Simulation summary

[PBEsol] Si: the Si(001) surface with 1 C, 2 Cl and 1 Si added, structure 14733c: ΔE vs. initial structure = -0.10 eV